HSE03 predicts that La3GaC (Pm-3m) has a B0 of 58 GPa. r2SCAN gives ordered Mg0.25Zn0.25Cd0.5Te (Cm) an effective mass of electrons of 0.12 mₑ. HSE06 predicts that ScFeO3 (Amm2) (constrained to the TiFeO3 lattice) has a net magnetic moment μ of 1.00 Bohr magnetons per atom. vdW-DF-C09 gives NbInO2 (R-3m) an E_form of -1.92 eV/atom. HISS gives InGa5AlSb7 (R3m) a computed bandgap of 0.92 eV. MS-PBEl gives ordered LiNbSe1.5S0.5 (P3m1) a hole effective mass (harmonic mean over directions) of 0.667 mₑ. PET-MAD-S 1.6 (machine-learned potential) predicts that LaPt4Ag (P-6m2) has a mean atomic volume of 19.0 Å³/atom. r2SCAN predicts that SrMn2Sb2 (P-3m1) (remark: not the ground state; doubtful: it relaxed to a cell whose proportions differ from the given one's by over 8%) has a mean atomic volume of 29.1 Å³/atom. PBEsol predicts that CaAgZnSi2 (I-4m2) (ε_biax = +3% in the (001) plane) (remark: without LO-TO splitting) has a top zone-centre optical mode of 454 cm^-1. HISS gives CuCdGaS3 (Cm) a mean atomic volume of 20.7 Å³/atom. PBEsol+DMFT predicts that Nb4Al3 (P6/mmm) has a largest persistent d-electron local moment in the paramagnet of 0.179 Bohr magnetons, a largest instantaneous d-shell moment m_inst of 1.750 Bohr magnetons and a ratio of the quasiparticle effective mass to the band mass of 1.132. HSE06 gives Sc3AlSi2 (Immm) (applied [100]–[010] shear of +2.25%) a lowest zone-centre optic mode frequency (negative when imaginary) of 155.7 cm^-1.